DFT results

Ag2PdCl4 (silver tetrachloropalladate) (#123) was studied in r2SCAN+rVV10, where its E_form equals -0.63 eV per atom.

Within r²SCAN, Ta3GaB4 (tantalum gallium boride) (#59) is found to have a computed band gap of 0.00 eV.

K2TiTeO6 (#225) was studied in r²SCAN, where its E_form equals -2.09 eV per atom.

Within a learned potential, on a structure that the potential relaxed and DFT didn't, intermetallic SrLaPt2 (#11) is found to have a V_MLIP (MLIP-relaxed geometry, not DFT-relaxed) of 25.32 Å3/atom, a ΔEf with both energy and relaxation from an ML potential instead of DFT of -0.944 eV per atom and a MLIP energy above competing phases (MLIP-relaxed structure, no DFT relaxation) of -20 meV per atom.